Simulation summary

r2SCAN+rVV10 run on AuSr (Cmcm, No. 63) finished: net magnetization = 0.00 μB/atom
r2SCAN+rVV10 run on Ga3Tl3SiSe8 (P-42c, No. 112) finished: net magnetization = 0.00 μB/atom
r²SCAN run on Ti33N38 (P4/mmm, No. 123) finished: net magnetization = 0.00 μB/atom
r²SCAN run on KCu3Rh6O12 (P-62m) (remark: the magnetic order is undecided) finished: net magnetization = 0.00 μB/atom
r²SCAN run on Hf4CN2 (C2/m, No. 12) finished: net magnetization = 0.00 μB/atom
r2SCAN+rVV10 run on In2Te2Se (Cc, No. 9) finished: net magnetization = 0.00 μB/atom
r²SCAN run on Nb6SrO16 (Amm2, No. 38) finished: net magnetization = 0.00 μB/atom
r²SCAN run on Cu2NdSi2 (I4/mmm, No. 139) (remark: 4f moments left out) finished: net magnetization = 0.00 μB/atom
r2SCAN+U+rVV10 run on thallium metavanadate (Pnma, No. 62) finished: net magnetization = 0.00 μB/atom
r²SCAN run on lanthanum oxide (P6_3mc, No. 186) finished: net magnetization = 0.00 μB/atom
r2SCAN+U run on Mg4FeO5 (I4/m) finished: net magnetization = 0.00 μB/atom
r²SCAN run on Zr8Hf4C8S5 (R3m, No. 160) finished: net magnetization = 0.00 μB/atom
r2SCAN+rVV10 run on Cr2Sn3O22P4 (P-1, No. 2) finished: net magnetization = 0.00 μB/atom
r²SCAN run on LuRbO2 (P6_3/mmc, No. 194) finished: net magnetization = 0.00 μB/atom
r²SCAN run on NbP (I41md) finished: net magnetization = 0.00 μB/atom
r2SCAN+rVV10 run on Hg32Be6GeTcSe40 (P-4, No. 81) finished: net magnetization = 0.00 μB/atom